First-principles data

[HISS] an O vacancy near the interface of amorphous HfO2 on amorphous SiO2, 2.7 Å into the amorphous HfO2 from interface 1 (remark: one site in one model; the same calculation in HSE06 missed its lab check): E_t − E_v (+1/0), a-HfO2 = 5.06 eV
[r2SCAN on HSE06 geometries] 4H-SiC [P63mc], Hg on Si's site, 4H polytype, charge 0, spin 1, on the hexagonal site of Si, about Cs symmetry, nucleus: Si with 4 C at 1.86 to 1.89 Å, 3.8 Å from the atom with the most spin, mean of 2 alike (remark: rough, as it's sensitive to the k-mesh; the isotropic part lacks core polarization): Si-29 contact hyperfine constant = 10.7 MHz, axial component b of the ²⁹Si hyperfine tensor (A∥ = a + 2b) = -0.68 MHz
[rev-vdW-DF2] CH2CHCH2* on Ir(100) (remark: this method missed its lab check): formation energy referenced to gas-phase CH4 and H2 = 1.23 eV
[DFT-r2SCAN] non-crystalline Ga-Zn oxide of metal composition Ga:Zn = 1:2, Zn atom (bonded to 4 O; 2.99 Å from the defect) at an O vacancy holding two H (charge 0; as two H on metals; the missing O was bonded to 1 Ga and 3 Zn; nearest metals Ga at 1.8 Å, Zn at 2.1 Å, Zn at 2.2 Å, Zn at 3.1 Å and Zn at 3.2 Å) (remark: such values missed their lab check; a learned potential made the glass; includes a lasting rearrangement of the glass): C_Q(⁶⁷Zn) = 28.1 MHz, quadrupolar asymmetry parameter η_Q = 0.36
[r2SCAN+rVV10] Ho-doped antipolar orthorhombic Pbca HfO2 with 18.8% Ho on the cation sites and 4.69% charge-compensating O vacancies on the O sites, stress-free, one quasi-random Hf26Ho6O61 cell (remark: not checked against measurements; the polar phase is strongly distorted; a more distorted form of the stress-free antipolar phase is lower): ΔE relative to the polar Pca2_1 phase = 1.3 meV per formula unit
[r2SCAN+rVV10//rev-vdW-DF2] dissociation of adsorbed cyclo[CH(SiCl3)CHCHCHCH] into adsorbed Cp and SiCl3 on the Si-terminated HfSi(210) surface (lattice parameters b < c < a) (remark: not checked against measurements): surface reaction energy ΔE, each adsorbate in its own cell = -2.04 eV
[DFT-r2SCAN] wurtzite GaN [P63mc], As on N's site next to P on N's site, charge 0, C1 symmetry, local vibrational mode: the 3rd highest of 3, mainly a stretch of Ga-P, in a phonon gap (remark: its lab check passed, but had no case like this): harmonic frequency = 474 cm-1
[PBEsol on HSE06 geometries] MgO [Fm-3m], Ga on Mg's site next to Li on Mg's site, charge -1, spin 1/2, about C2v symmetry (remark: this charge is never the stable one): combined contribution of all gallium atoms to the net spin magnetisation = 0.32 electrons, combined contribution of all lithium atoms to the net spin magnetisation = 0.00 electrons, combined contribution of all magnesium atoms to the net spin magnetisation = 0.16 electrons, combined contribution of all oxygen atoms to the net spin magnetisation = 0.52 electrons
[r2SCAN with HSE06 band edges] YAl3N4 [Cm], Re_Y center, an ordered alloy (remark: spin-orbit coupling matters here, and is left out; less sure for a partly filled d or f shell; a charge may not be stable; the host's gap may be too narrow): (0/2−) level relative to the valence band maximum = 3.51 eV, (0/2−) level's depth below the conduction band minimum = 0.20 eV
[HSE06 on r2SCAN geometries] amorphous In-Ga-Zn-O (In:Ga:Zn = 2:1:3), O atom (bonded to 4 Zn; 2.97 Å from the defect) at an O vacancy holding one H (charge +1; as H on metal; the missing O was bonded to 1 In and 2 Zn; nearest metals Zn at 1.8 Å, In at 2.0 Å, Zn at 2.6 Å, Zn at 3.4 Å and Zn at 3.4 Å) (remark: such values missed their lab check; a learned potential made the glass): ¹⁷O quadrupole coupling constant (C_Q) = 1.77 MHz
[B2GP-PLYP-D3(BJ)//ωB97X-D3(BJ)] gaseous HfCl4(NCMe), name: (acetonitrile)tetrachlorohafnium (remark: not checked against measurements; the ion may have a lower form): adiabatic electron affinity (rearranged anion) = 1.22 eV
[DFT-r2SCAN] α-quartz silica, nearest-neighbor F_O–V_O pair, net spin 1 μB at charge +2 and 0 μB at charge +1, in a metastable form at charge +2 (remark: one charge is never the lowest (negative U); the pair isn't bound at some charges; one charge would lose its carrier to a band): configuration coordinate displacement ΔQ for the +2/+1 transition = 3.94 amu^½ Å, ΔR_max between charge states +2 and +1 = 0.42 Å